TiV6Mn2 (100) [No. 12], 17.6 Å film by hybrid DFT (HSE06) => calculated energy band gap 0.0 eV
Al3PAs2 (10-10) [No. 186], 3.4 Å film by vdW-DF-cx => calculated energy band gap 2.6 eV
BaSrGe4Sb4 [No. 10] by DFT (r2SCAN) => calculated energy band gap 0.0 eV
Cr3C (010) [No. 62], 9.9 Å film by hybrid DFT (HSE06) => calculated energy band gap 0.0 eV
CaIrInGa2Al [No. 51] by hybrid DFT (HSE06) => calculated energy band gap 0.0 eV
Ca2ZnCdP2 [No. 10] by hybrid DFT (HSE06) => calculated energy band gap 1.4 eV
Ti3MoGa2 (100) [No. 65], 6.4 Å film by DFT (PBEsol) => calculated energy band gap 0.0 eV
Ca2Ta2O7 (110) [No. 12], 10.9 Å film by HSE12+SOC => calculated energy band gap 6.1 eV
MgZr2Pt [P4mm] by hybrid DFT (HSE06) => calculated energy band gap 0.0 eV
RbICl (100) [No. 2], 18.3 Å film by DFT (PBEsol) => calculated energy band gap 1.9 eV
SrCaAg (001) [No. 12], 14.5 Å film by DFT (r2SCAN) => calculated energy band gap 0.0 eV
In6NP4As [No. 146] by B3PW91 => calculated energy band gap 0.8 eV
Ba2Pt6GaAs (11-20) [No. 166], 10.0 Å film by DFT (r2SCAN) => calculated energy band gap 0.0 eV
Be4CdTe5 (100) [No. 119], 8.1 Å film by HISS+SOC => calculated energy band gap 2.2 eV
Fe4Pt3Ni (110) [No. 123], 5.6 Å film by hybrid DFT (HSE06) => calculated energy band gap 0.0 eV
WRu2Zn [Fm-3m], (110) surface, 6.4 Å film by hybrid DFT (HSE06) => calculated energy band gap 0.0 eV